Simulation summary

HfO4Si (No. 11)
functional: DD-r²SCANH
calculated band gap: 8.01 eV
experiment: HfO4Si (amorphous): band gap 6.0 eV

AlNb5 (No. 65), at a pressure of 7.5 GPa
functional: HISS
calculated band gap: 0.00 eV

AlGa2Ir6Zn3 (No. 71)
functional: PBEsol
enthalpy of formation: -0.42 eV per atom

TaTiSi2C4 (P3m1)
functional: HSEsol
calculated band gap: 0.00 eV

C3Hf3Ti2W (No. 156)
functional: PET-OMAD-S (machine-learned potential)
polycrystalline shear modulus in the Voigt-Reuss-Hill approximation: 75.68 GPa
E_VRH: 194.5 GPa
elastic tensor component C11: 314.1 GPa
elastic tensor component C12: 74.23 GPa
elastic tensor component C13: 71.05 GPa
elastic tensor component C33: 295.4 GPa

Br5FrK4 (No. 71)
functional: r²SCAN+D3(BJ)
enthalpy of formation: -2.11 eV per atom

As4Ga7Sb3 (No. 160), cell parameters taken from Al7As4Sb3
functional: HISS+SOC
remark: doubtful: the gap is so narrow that the bands may be crossed or inverted
calculated smallest direct gap: 0.093 eV

BiGeO5Sb (No. 8), uniaxial strain ∥ [001]: +0.8%
functional: r²SCAN0
calculated band gap: 4.72 eV

LaPt2SrZn2 (No. 164)
functional: BEEF-vdW
remark: doubtful
N(E) within ~0.2 eV of E_F: 0.617 states/eV per atom

CdCu2HfS2Se2 (No. 42)
functional: r2SCAN
atomic volume: 22.6 A^3/atom

Ag3NaSe4Zr (No. 215)
functional: MACE-MPA-0+D3(BJ) (machine-learned potential)
enthalpy of formation: -0.62 eV per atom

Cd2Mg2SSe2Te (No. 38)
functional: PET-OMat-S (machine-learned potential)
atomic volume: 29.0 A^3/atom